Q: What does DFT-r2SCAN give for Ca8Pt2Ag (Cm)?
A: The ρλ product along the least favorable axis is 28.5 ×10⁻¹⁶ Ω m².